Simulation summary

At the B3LYP-D4/C-PCM with no outer waters level, [In(C$_{10}$H$_{12}$N$_{2}$O$_{8}$)(OH)]²⁻ in aqueous solution (distorted capped trigonal prismatic, singlet, ligand bound by 2 amine N and 4 carboxyl O; ligand, in any protonation state: ethylenediaminetetraacetate) shows a distance from the most positive H to its bonded O atom of 0.968 Å, a zero-point energy correction of 657.4 kJ mol⁻¹ and a CN(In) of 7.
At the B3LYP-D4/C-PCM with no outer waters level, the aqueous [Fe(NH$_{2}$OH)(H$_{2}$O)$_{5}$]³⁺ ion (octahedral, sextet, ligand bound by 1 O on N, protonated at amine N; ligand, in any protonation state: hydroxylamine) shows a distance from the most positive H to its bonded O atom of 0.974 Å, a zero-point energy correction of 441.1 kJ mol⁻¹ and a CN(Fe) of 6.
At the B3LYP-D4/C-PCM with no outer waters level, [Hf(C$_{3}$H$_{2}$O$_{4}$)(OH)$_{4}$]²⁻ in aqueous solution (octahedral, singlet, ligand bound by 2 carboxyl O; ligand, in any protonation state: malonate) shows a distance from the most positive H to its bonded O atom of 0.966 Å, a zero-point energy correction of 265.9 kJ mol⁻¹ and a CN(Hf) of 6.
At the B3LYP-D4/C-PCM with no outer waters level, C$_{2}$H$_{5}$O$_{2}$⁻ dissolved in water (singlet, protonated at alcohol O; ligand, in any protonation state: ethylene glycol) shows a distance from the most positive H to its bonded O atom of 0.982 Å and a zero-point energy correction of 187.2 kJ mol⁻¹.
According to B3LYP-D4/C-PCM with no outer waters, aqueous [VO2(C3H4O4)(H2O)3]⁺ (distorted octahedral, singlet, ligand bound by 1 carboxyl O, protonated at carboxyl O ×2; ligand, in any protonation state: malonate) has a distance from the most positive H to its bonded O atom of 0.973 Å, a zero-point energy correction of 419.7 kJ mol⁻¹ and a CN(V) of 6.
According to B3LYP-D4/C-PCM with no outer waters, [Ir(OH)$_{2}$(H$_{2}$O)$_{4}$]⁺ dissolved in water (singlet state, octahedral geometry) has a distance from the most positive H to its bonded O atom of 0.975 Å, a zero-point energy correction of 338.6 kJ mol⁻¹ and a CN(Ir) of 6.
At the B3LYP-D4/C-PCM with no outer waters level, [RuO$_{2}$(OH)(H$_{2}$O)$_{2}$]⁺ dissolved in water (trigonal-bipyramidal geometry, singlet state) (remark: a closed shell was kept, though an open one is lower) shows a distance from the most positive H to its bonded O atom of 0.977 Å, a zero-point energy correction of 190.9 kJ mol⁻¹ and a CN(Ru) of 5.
At the B3LYP-D4/C-PCM with no outer waters level, [Au(CH$_{2}$N$_{5}$)(H$_{2}$O)] in aqueous solution (linear, singlet, ligand bound by 1 ring N; ligand, in any protonation state: 5-aminotetrazolate) shows a distance from the most positive H to its bonded O atom of 0.974 Å, a zero-point energy correction of 204.8 kJ mol⁻¹ and a CN(Au) of 2.